Computed values

Q: What does r2SCAN+rVV10 with HSE06 band edges give for NiO(100) [Fm3̄m]/InP(100) [F4̄3m]?
A: The valence-band edge of the film above that of the substrate is -1.14 eV and the conduction-band edge of the film above that of the substrate is 2.11 eV.

Q: What does r2SCAN+rVV10 with HSE06 band edges give for MgTe(101̄0) [P6₃mc]/Tb₂O₂Te(101) [I4/mmm] (remark: 4f levels left out)?
A: The valence-band edge of the film above that of the substrate is -0.264 eV and the conduction-band edge of the film above that of the substrate is 1.08 eV.

Task: estimate the r2SCAN+rVV10 with HSE06 band edges result for LiTa₃O₈(110) [C2/c]/InTaO₄(110) [P2/c].
Answer: valence-band edge of the film above that of the substrate -0.213 eV and conduction-band edge of the film above that of the substrate -0.667 eV

Q: What does r2SCAN+rVV10 with HSE06 band edges give for RuSb₂(110) [Pnnm]/Si₃N₄(101̄0) [P31c]?
A: The valence-band edge of the film above that of the substrate is 1.62 eV and the conduction-band edge of the film above that of the substrate is -4.01 eV.

Q: What does r2SCAN+rVV10 with HSE06 band edges give for SrSiO₃(101̄) [C2/c]/RbBr(100) [Fm3̄m]?
A: The valence-band edge of the film above that of the substrate is -0.157 eV and the conduction-band edge of the film above that of the substrate is 0.941 eV.

Q: What does r2SCAN+rVV10 with HSE06 band edges give for WS₂(0001) [P6₃/mmc]/BeO(101̄0) [P6₃mc], fit 3?
A: The valence-band edge of the film above that of the substrate is 3.11 eV and the conduction-band edge of the film above that of the substrate is -4.99 eV.

Q: What does r2SCAN+rVV10 with HSE06 band edges give for ScNiSb(100) [F4̄3m]/SrS(100) [Fm3̄m]?
A: The valence-band edge of the film above that of the substrate is 3.17 eV and the conduction-band edge of the film above that of the substrate is 0.113 eV.

Task: estimate the r2SCAN+rVV10 with HSE06 band edges result for SnSe(100) [Pnma]/SnO₂(101) [P4₂/mnm], fit 3.
Answer: valence-band edge of the film above that of the substrate 2.54 eV and conduction-band edge of the film above that of the substrate 0.672 eV